formula  case  theory  remark  result
borophosphosilicate glass with three B and two P to 14 Si (modelled as Si28B6P4O75)  reaction P=O + H2O → P(OH)-OH of one molecule with one P=O bond, at one 1.46 Å bond picked for a low product, with the attacked P bonded to 4 O, and the double bond's O to 1 P  rev-vdW-DF2 on r2SCAN+rVV10 geometries  not checked against measurements; the glass is a bond-switching model; other bonds change too  energy of the molecule beside the bond before it reacts (relative to the free gas and the empty glass) -0.90 eV
polar orthorhombic (Pca21) HfO2  (001) film at +1% biaxial strain, uniform polarization reversal through the tetragonal structure  r2SCAN+rVV10  this method missed its lab check; real films switch at far lower fields  intrinsic coercive field from the path's steepest slope (forward) 18.3 MV/cm; intrinsic coercive field from the path's steepest slope (backward) 18.1 MV/cm
one N2 molecule on free-standing monolayer 1H-MoS2 with one S vacancy in the upper face  chemisorbed  rev-vdW-DF2 on r2SCAN+rVV10 geometries  one such state, which may not be the lowest  net spin moment 2 μB
the reaction CH3OH* → CH3O* + H* on Mo(110) precovered with 1.7 PhEt per nm²  1.75 nm² cell, PhEt: ethylbenzene  RPBE//rev-vdW-DF2  the search may have missed a lower arrangement of the layer  reverse activation barrier from the separately adsorbed products 1.68 eV
an O vacancy near the interface of amorphous HfO2 on amorphous InGaZn4O7  1.8 Å into the amorphous InGaZn4O7 from interface 1, total charge +1, reaction: H in the O vacancy → the vacancy + H on a nearby anion  HISS + transition-state theory with a kT/h prefactor  one path at one site in one model; more than one step, with one saddle converged; not checked against measurements  log10 of the zero-point-corrected forward rate per second (at 125 °C) -5.6; log10 of the zero-point-corrected forward rate per second (at 400 °C) 2.2
amorphous SiO2 with an areal fluorine density of 4.1 atoms/nm²  etch step (*O)2SiF2 + HF(g) + NH3(g) → (*O)SiF3 + *OH + NH3(g) (HF breaking the Si-O back bond, with NH3 as the proton's relay), at the Si that starts bonded to F at 1.56, F at 1.58, O at 1.60 and O at 1.61 Å, whose 1.61 Å bond breaks, 1.45 nm² cell  rev-vdW-DF2//r2SCAN+rVV10  r2SCAN+rVV10 missed its lab check on barriers; a barrierless path may exist; a higher saddle may lie on the way; one patch of a glass that a learned potential made; one site of one small amorphous model; the saddle covers only a later part of the step; the saddle covers only part of the step; the surface is metastable, as it has a lower form  reverse barrier (from the adsorbed products) 0.05 eV
gas-phase reaction HfF4(NH3) → HfF4 + NH3  -  a collision-limit estimate on PBE0-D3(BJ)  not checked against measurements  log10 of an upper bound on the high-pressure rate constant in s⁻¹ (200 °C) 6.2; log10 of an upper bound on the high-pressure rate constant in s⁻¹ (300 °C) 8.0; log10 of an upper bound on the high-pressure rate constant in s⁻¹ (400 °C) 9.3
GaAs(110), with one OH on each top Ga and one H on each top As  etch step *Ga + *AsH2 + HF(g) → *Ga-F + AsH3(g) (HF turning AsH2 into AsH3; once the site has reacted with 1 HF), 1.35 nm² cell  rev-vdW-DF2//r2SCAN+rVV10  not checked against measurements; the surface is metastable, as it has a lower form  adsorption energy before reaction (negative if bound) -0.89 eV